Simulation summary

Calculations on a Ge dangling bond (backed by two Ge and one Si) with B in place of the Ge near the interface of SiO2 on relaxed Si0.25Ge0.75(001) (in the Si0.25Ge0.75, 0.5 Å away from interface 2) with TASK (remark: one site in one model; shallow levels aren't counted) yield a stable charge with the Fermi level at the VBM of Si0.25Ge0.75 of 0.00 e and a stable charge with the Fermi level at the CBM of Si0.25Ge0.75 of -1 e.